Calculations on MgZnSi2O6 [Cm] with DFT-PBEsol yield a mean separation ⟨d⟩ between magnesium and its 6 closest neighbors of 2.239 Å and a mean separation ⟨d⟩ between zinc and its 6 closest neighbors of 2.242 Å.

Calculations on diopside (CaMgSi₂O₆) with DFT (LDA) yield a mean separation ⟨d⟩ between magnesium and its 6 closest neighbors of 2.048 Å.

Calculations on Mg3ZnF8 [Immm] with DFT-PBEsol yield a mean separation ⟨d⟩ between magnesium and its 6 closest neighbors of 1.995 Å.

Calculations on MgZnGe₂O₆ [C2/c] with DFT-PBE yield a mean separation ⟨d⟩ between magnesium and its 6 closest neighbors of 2.118 Å and a mean separation ⟨d⟩ between zinc and its 6 closest neighbors of 2.200 Å.

Calculations on Ca₃MgCl₈ [C2/m] with PBE+D3(BJ) yield a mean separation ⟨d⟩ between magnesium and its 6 closest neighbors of 2.547 Å and a mean separation ⟨d⟩ between calcium and its 6 closest neighbors of 2.730 Å.

With DFT-PBEsol, we obtain for MgZn3Si4O12 [C2] a mean separation ⟨d⟩ between magnesium and its 6 closest neighbors of 2.112 Å and a mean separation ⟨d⟩ between zinc and its 6 closest neighbors of 2.239 Å.